Mn4SiTe2 (space group I4/mmm) | HSE06 hybrid DFT | computed minimum direct band gap: 1.12 eV | computed fundamental gap including spin–orbit effects: 0.95 eV
Tm2S3 (space group P2/m) | r2SCAN meta-GGA | shear modulus G: 22 GPa | Young's modulus: 56 GPa
Mo4RhB4 (space group C2/m) | r2SCAN meta-GGA | density: 9.09 g/cm^3 | E_compound − E_competing phases: 25 meV per atom | cohesive energy per atom: 6.32 eV per atom
NbSe3 (space group P2_1/m) | r2SCAN+rVV10 | magnetic moment per atom: 0.00 μB/atom
SrW5Si3 (space group Pmma), spin-unpolarized | r2SCAN meta-GGA | heat of formation: -0.17 eV per atom
As2O5 (space group C2/c) | diffusion Monte Carlo on cohesion (with LDA's fixed nodes, against r2SCAN+rVV10) | DMC correction to the cohesive energy: -0.06 eV per atom
BaYAuSe3 (space group Cmcm) | HSE06 hybrid DFT | computed energy gap: 1.94 eV
CsBi11Fe12MoO38 (space group Imm2) | r2SCAN+rVV10 | cell volume per atom: 15.3 Å³/atom
Co5SiB2 (space group I4/mcm), (213) surface plane | r2SCAN meta-GGA | E_surf: 2.37 J/m^2
CoPd7Be8 (space group Pm-3m) | r2SCAN meta-GGA | shear modulus G: 86.2 GPa | Young's modulus: 224 GPa
MgScSbO5 (space group P-1) | r2SCAN+rVV10 | heat of formation: -2.70 eV per atom
La2CuFeO6 (space group P21/c) | HSE06 hybrid DFT | magnetic moment per atom: 0.30 μB/atom
Mn2VWO6 (space group P1) | r2SCAN+U | maximum local magnetic moment: 4.13 μB | magnetization: 0.74 T | energy change from FM to the most stable non-FM ordering: -32 meV per magnetic atom
Cu3CdMnSbO6 (space group C2), start: HSE06 | G₀W₀@HSE06 | HSE06+G0W0 band gap: 2.38 eV | minimum spin-conserving direct band gap (HSE06+G0W0): 2.39 eV | CBM spin splitting ΔE_CBM (G₀W₀/HSE06): 0.00 eV | valence band edge spin splitting (HSE06+G0W0): 0.00 eV
KFe5Ti5F36 (space group P2/m) | r2SCAN+U | density: 2.90 g/cm^3 | E_compound − E_competing phases: 46 meV per atom
CoPd2Pt (space group P-6m2) | r2SCAN meta-GGA | magnetic moment per atom: 0.76 μB/atom